Within PET-OMat-S (machine-learned potential), Ir2NiCu5 (C2/m) is found to have a lowest optical phonon at the zone centre (negative if imaginary) of -77.33 cm⁻¹.

Within SevenNet-l3i5 (machine-learned potential), SrNiPdSi (R3m) is found to have a lowest optical phonon at the zone centre (negative if imaginary) of 76.07 cm⁻¹.

ScNbMn4 (P4/mmm) was studied in PET-OMat-S (machine-learned potential), where its lowest optical phonon at the zone centre (negative if imaginary) equals 88.98 cm⁻¹.

Within r2SCAN+D3(BJ), C8H6I4 (P-1) (at 6 GPa) is found to have a lowest optical phonon at the zone centre (negative if imaginary) of 40.51 cm⁻¹.

Within MACE-MPA-0 (machine-learned potential), SrPtTl6 (P4/mmm) (remark: doubtful: it relaxed to a cell whose proportions differ from the given one's by over 8%) is found to have a lowest optical phonon at the zone centre (negative if imaginary) of -27.50 cm⁻¹.

Within MACE-MPA-0 (machine-learned potential), Sr3NiN3 (Cmcm) is found to have a lowest optical phonon at the zone centre (negative if imaginary) of 74.99 cm⁻¹.

Within MACE-MPA-0 (machine-learned potential), Mo4GeC2As (P-6m2) is found to have a lowest optical phonon at the zone centre (negative if imaginary) of 69.53 cm⁻¹.

Within SG4, Rb2AuCuSe2 (C2/m) is found to have a lowest optical phonon at the zone centre (negative if imaginary) of 24.79 cm⁻¹.